Q: What does LAK ΔSCF on r2SCAN geometries give for an O atom (of a hydroxyl; neighbours In at 2.26 Å (which has 6 O), In at 2.28 Å (5 O), In at 2.33 Å (6 O); H at 0.980 Å; 0.98 Å from the defect) at interstitial H (charge +1; as a hydroxyl; nearest metals In at 2.7 Å, In at 2.7 Å, Ga at 2.8 Å, In at 2.8 Å and In at 2.9 Å) in amorphous InGaO_x (In/Ga = 1/1) (remark: a learned potential made the glass; includes a lasting rearrangement of the glass; without the cell's charged background, about 0.2 eV higher per unit of positive charge)?
A: The core-level O 1s binding-energy shift (relative to its element's mean in the defect-free film) is 1.54 eV.